thortveitite-type Sc2Ge2O7 (C2/m), B dopant on a Ge site (B(Ge)), substitution level 1/6 / LDA (remark: doubtful: it includes the strain energy of another functional's geometry) / substitution energy: 0.9 eV
triclinic Cd2B2O5 (P-1), Hg dopant on a B site (Hg(B)) (site 1 of 2), substitution level 1/8 / HSE06 / calculated widest gap near the Fermi level: 1.861 eV / calculated gap between filled and empty levels: 1.861 eV / net spin moment of the cell: 1 μB / largest spin moment on one atom: 0.493 μB
tetragonal MgNiIn5 (P4/mmm), Ag dopant on a Mg site (Ag(Mg)), substitution level 1/4 / r2SCAN / substitution energy: 0.5 eV
cubic Fe11Si5 (Pm-3m), Pb dopant on a Si site (Pb(Si)) (site 3 of 3), substitution level 1/10 / PBEsol / lattice constant a: 5.567 Å / mean distance from the doped site to its 8 nearest neighbours: 2.524 Å / change in volume per atom: 3.558 %
monoclinic PbCd2ZnSe4 (Cm), (010) face, t_film = 4.2 Å / PBEsol / electron affinity: 3.1 eV
orthorhombic Mn2Fe2Co3Ni9 (Pmm2) / MS-B86bl / density of states within about 0.4 eV of the Fermi level: 0.735 states/eV per atom / spin polarisation near the Fermi level: -7.54 % / largest spin moment on one atom: 3.202 μB
Mo3VS6Se2 (P-6m2), Sb substituting for S (site 2 of 3), 1 in 18 / LDA / density of states within about 0.4 eV of the Fermi level: 0.338 states/eV per atom / spin polarisation near the Fermi level: -1.69 % / net spin moment of the cell: 2.051 μB / largest spin moment on one atom: 0.629 μB
Al2BiSbO8 (Cmmm), (010) surface, 9.8 Å film / PBEsol / ionization energy: 7.5 eV
La3Ni4Ga2 (C2/m), Al substituting for Ga, 1 in 6 / PET-MAD-S 1.6 (machine-learned potential) / substitution energy: 0.2 eV
rhombohedral TaWMoCo9 (R3m), Nb dopant on a Ta site (Nb(Ta)), substitution level 1/4 / r2SCAN / lattice constant a: 5.064 Å / lattice constant c: 18.38 Å / mean distance from the doped site to its 12 nearest neighbours: 2.544 Å / change in volume per atom: 0.007 %
PdPt3S4 (P42/m), Cl substituting for S, 1 in 16 / r2SCAN / substitution energy: 1.4 eV
orthorhombic YMoO3 (Pnma), (100) face, t_film = 11.8 Å / HSE12s (remark: not the ground state; doubtful: it includes the strain energy of another functional's geometry) / surface energy: 1.6 J/m2